First-principles data

| Crystal | Symmetry | System | Theory | Calculated bandgap [eV] | measured |
|---|---|---|---|---|---|
| B19′ TiNi | - | - | HSE12s | 0.00 | band gap 0 eV (martensite, metallic, no gap) |
| Sc2CS | P6_3/mmc | (11-20) face, 8.5 Å thick layer | HSE06 hybrid DFT | 0.93 | - |
| ScAl2Si | I-4m2 | (100) surface, 5.8 Å film | HISS | 0.00 | - |
| TaLaGe | P4/nmm | (100) face, 8.1 Å thick layer | r2SCAN+SOC | 0.00 | - |
| CdZnS2 | Cm | (010) surface, 5.9 Å film | HISS | 3.49 | - |
| SnCa6Sr6Si5 | P-6 | - | HSE06 hybrid DFT | 0.37 | - |
| CoY3 | Pnma | (100) face, 6.9 Å thick layer | MS1 | 0.00 | bulk CoY3 (Pnma): band gap 0 eV (a metal, no gap) |
| Fe5Ga | C2/m | (100) surface, 3.4 Å film | HSE06 hybrid DFT | 0.00 | - |
| RuB | - | (11-20) thin film, ~7 Å thick, outermost Ru replaced by Os | MS1 | 0.00 | - |
| Cu3SrSi2 | P6_3/mmc | - | r2SCAN+D3(BJ) | 0.00 | - |
| Sc2CF2 | R-3m | - | HSE12 | 2.19 | - |
| Ag2SiAs2 | I-42d | (110) face, 14.4 Å thick layer | DFT (PBEsol) | 0.69 | - |
| Bi2Sb4S4Te5 | Cm | free-standing 2D crystal, 2-layer | r2SCAN+rVV10 | 0.49 | - |
| Mo5W7 | C2/m | - | HSE06 hybrid DFT | 0.00 | - |
| IrMgRbCl6 | P312 | (11-20) face, 9.4 Å thick layer | r2SCAN meta-GGA | 1.24 | - |
| ZrScIr3In2 | Pm | - | DFT (PBEsol) | 0.00 | - |